Computed values

- CH3C(CH3)CHC(CH3)CH3 adsorbed on Ru(0001): optB88-vdW//rev-vdW-DF2 (remark: the same calculation in rev-vdW-DF2 missed its lab check; some starts fell apart, so it may be short-lived) E_form using CH4 gas and H2 gas as references 3.84 eV
- CHNH2 on the (111) surface of molybdenum: rev-vdW-DF2 (remark: this method missed its lab check) energy of formation from CH4(g), NH3(g) and H2(g) 0.61 eV
- fluorine incorporated in place of oxygen in the amorphous InGaZnO4 network, in place of an O atom that was bonded to Ga at 1.89 and 1.89 Å and In at 2.20 Å, Fermi level at the bottom of the conduction band, with 1/2 F2 and 1/2 O2 as references: r²SCAN (remark: a learned potential made the glass; not checked against measurements; one site in one model) formation energy at charge +1 -1.05 eV, formation energy at charge -1 0.65 eV
- atomic Ir adsorbed on Ir(211): rev-vdW-DF2 (remark: this method missed its lab check) E_f vs. bulk Ir 0.52 eV
- Rh(C2H4)Cp adsorbed on Rh(211): rev-vdW-DF2 (remark: this method missed its lab check) formation energy relative to Rh(s), CH4(g) and H2(g) 5.27 eV